First-principles data

In the lab, unstrained NaCrS2 (R-3m) shows an ordered moment of 2.48 μB (for Cr, powder neutron diffraction). We ran B3LYP on O3-type sodium chromium disulfide ((0001)-plane biaxial strain: -3%) and found that its largest atomic spin magnetic moment is 2.995 μ_B.